DFT results

substitutionally W-doped MgZnO2 (Pmc21, 6.25% of Zn sites, 1.3×10²¹ cm⁻³), ordered alloy, periodic array of neutral dopants, at the undoped r2SCAN lattice, site symmetry 1, no spin-orbit coupling
functional: LAK on r2SCAN geometries
remark: not checked against measurements; another form is close in energy, and other methods may prefer it
mean energy of the lowest majority-spin W d level in the conduction band (above the valence band edge): 3.76 eV
bottom of the lowest majority-spin W d level in the conduction band (above the valence band edge): 3.70 eV
top of the lowest majority-spin W d level in the conduction band (above the valence band edge): 3.91 eV
filling of the lowest majority-spin W d level in the conduction band: 0.0 %
share on W of the lowest majority-spin W d level in the conduction band: 67 %

C2H4 on Al/Rh-terminated RhAl(110) with 4.0 preadsorbed Al(CH3) per nm², 1.01 nm² of surface per periodic cell
functional: rev-vdW-DF2
remark: this method missed its lab check on clean surfaces; the layer rearranges into a lower form than its reference
adsorption energy (negative if bound): -1.00 eV
change in adsorption energy from the clean surface (positive if weaker): 0.10 eV

Ag substituted on the Co sublattice at the Si-terminated CoSi2(111) ‖ Ta-terminated WC-type TaN(0001) coincidence interface, solute occupying the most open Co site, one per 0.86 nm², surface cells matched 7:12, rotated by 10.9°, TaN strained -2.2% and -2.2%
functional: DFT-r2SCAN
remark: not checked against measurements; an idealized interface, with no sites tried inside the TaN
segregation energy from a substitutional site in bulk CoSi2 (negative if bound): -0.54 eV

B1 MgO, Au-on-Mg substitution, charge 0, spin 1/2, about D4h symmetry, nucleus: Au with 6 O at 2.19 to 2.37 Å, part of the defect and with the most spin
functional: DFT-HSE06
net spin on the atom (in its Voronoi cell): 0.544 electrons
net s spin on the atom (in its PAW sphere): -0.016 electrons
net p spin on the atom (in its PAW sphere): -0.011 electrons
net d spin on the atom (in its PAW sphere): 0.567 electrons

a single Ge adatom on Al(110)
functional: RPBE
remark: not checked against measurements
adsorption energy from the free atom (negative if bound): -3.984 eV

amorphous In-Ga-Zn oxide (In:Ga:Zn = 1:4:1), Ga atom (bonded to 4 O; 3.45 Å from the defect) at interstitial H (charge -1; as a hydroxyl; nearest metals Zn at 2.7 Å, In at 2.7 Å, In at 3.1 Å, Zn at 3.2 Å and Ga at 3.3 Å)
functional: LAK on r2SCAN geometries
remark: such values missed their lab check; a learned potential made the glass; metals trap two of the electrons, and in HSE06 such forms are almost never as stable as charge +1
quadrupole coupling C_Q of ⁷¹Ga: -13.8 MHz

NH2-terminated α-cristobalite SiO2(101) (4.9 NH2/nm²), band of the antisymmetric Hf-Cl stretch of Cl bonded to Hf (mixed with the symmetric Hf-N stretch of NH2 bonded to Hf and Si; one mode per cell) at the reacting site after the step N-H* + HfCl4 → N-HfCl3* + HCl, cell covering 1.6 square nanometres
functional: r2SCAN+rVV10
remark: one of several forms of this termination; the product may have lower forms; less sure, as it couples to atoms that were held
share of the named motion in the band: 74 %

Ge(100)-(2×1) with one OH and one H coadsorbed on each dimer in a non-alternating arrangement along the row, Hf atom (bonded to 4 Cl, and to 2 O of the surface) of intact adsorbed HfCl4, coverage 0.78 × 10¹⁴ cm⁻²
functional: r2SCAN ΔSCF on r2SCAN+rVV10 geometries
remark: not checked against measurements; at best metastable, as a reacted form is lower; less sure for a transition metal in a compound
initial-state part of the Hf 4f7/2 shift (relative to Hf bonded to 4 Cl in gaseous HfCl4): -1.17 eV

aqueous-phase scission of the silicon–nitrogen bond in SiF3-NHBH2 (a molecular model for SiBN) by HF, 3 added explicit waters, c(etchant) = 1 mol/L, along the associative path
functional: PBE0-D3(BJ)/SMD//B3LYP-D4
remark: this method missed its lab check; in ωB97M-V/SMD it lies below a neighboring minimum, so is no barrier from that side
Gibbs energy of the third transition state relative to the separated reactants (Si-N breaks, 25 °C): 25.9 kJ/mol

a-InGaZnO (In:Ga:Zn = 2:1:3), O atom (neighbours Ga at 1.87 Å (which has 4 O), Zn at 1.96 Å (4 O), In at 2.12 Å (5 O), Zn at 2.20 Å (5 O); 2.83 Å from the defect) at an O vacancy holding one H (charge +1; as H on metal; the missing O was bonded to 2 In and 1 Ga; nearest metals In at 2.1 Å, In at 2.3 Å, Ga at 2.7 Å, Zn at 3.0 Å and Ga at 3.2 Å)
functional: LAK ΔSCF on r2SCAN geometries
remark: not checked against measurements; a learned potential made the glass; includes a lasting rearrangement of the glass; without the cell's charged background, about 0.2 eV higher per unit of positive charge
core-level O 1s binding-energy shift (relative to its element's mean in the defect-free film): 0.15 eV

aqueous-phase scission of the silicon–oxygen bond in SiF3-OSi(OH)3 (a molecular model for SiO2) by HF, no added explicit water, 1 mol L⁻¹ etchant, associative reaction path
functional: ωB97M-V/SMD//B3LYP-D4
remark: this method missed its lab check; no saddle was found, so a constrained structure stands in for it
Gibbs energy of the second transition state relative to the separated reactants (Si-O breaks, 25 °C): 15.9 kJ/mol

amorphous In-Ga oxide (In:Ga = 1:5), O atom (bonded to 1 In and 2 Ga; 3.75 Å from the defect) at interstitial H (charge +1; as a hydroxyl; nearest metals Ga at 2.3 Å, Ga at 2.5 Å, Ga at 2.5 Å, Ga at 2.7 Å and Ga at 3.2 Å)
functional: DFT-r2SCAN
remark: such values missed their lab check; a learned potential made the glass
quadrupole coupling C_Q of ¹⁷O: 5.57 MHz
field-gradient asymmetry η: 0.16

α-quartz GeO2 in P3_121, Mg-on-Ge substitution, charge +2, spin 2, about C1 symmetry, nucleus: O with 1 Ge at 1.82 Å and 1 Mg at 2.13 Å, 3.07 Å from the atom with the most spin, mean of 3 alike
functional: r2SCAN on HSE06 geometries
remark: a lower, rearranged state exists; the ground state is unsure; in a test radical the isotropic part was over 25% off the all-electron value
isotropic ¹⁷O hyperfine coupling a: -25.6 MHz
axial ¹⁷O hyperfine coupling b (A∥ = a + 2b): -31.8 MHz

monoclinic P21/c ZrO2 doped with 6.25% Sn on the cation sites, in-plane cell vectors of the polar phase's (001) plane scaled by -2% biaxial strain, own orientation of lowest energy, one special quasi-random Zr30Sn2O64 cell
functional: r2SCAN+rVV10
mean Born effective charge of Sn: 4.61 e
mean Born effective charge of Zr: 5.30 e
mean Born effective charge of O: -2.63 e

near-interface O vacancy plus H at the 4H-SiC(0001)/Al2O3 interface, 0.8 Å into the amorphous Al2O3 from interface 1, the Si face (0001) of 4H-SiC against Al2O3
functional: DFT-r2SCAN
remark: one site in one model; the glass itself may hold the carrier; includes a wider rearrangement of the stack; the same calculation in HSE06 missed its lab check
transition level above valence band of 4H-SiC (+1/-1): 2.44 eV

a-InGaZnO (In:Ga:Zn = 10:1:1), O atom (bonded to 3 In and 1 Ga; 3.32 Å from the defect) at an O vacancy (charge 0; the missing O was bonded to 2 In, 1 Ga and 1 Zn; nearest metals In at 1.4 Å, Ga at 1.7 Å, In at 2.5 Å, Zn at 2.6 Å and In at 3.5 Å)
functional: LAK on r2SCAN geometries
remark: such values missed their lab check; a learned potential made the glass
quadrupole coupling C_Q of ¹⁷O: 3.01 MHz